At the r2SCAN meta-GGA level, LaScNi2Si4 [Amm2, orthorhombic] shows an average net Bader charge per La atom of 1.43 e, an average net Bader charge per Sc atom of 1.62 e, an average net Bader charge per Ni atom of -0.95 e and an average net Bader charge per Si atom of -0.28 e.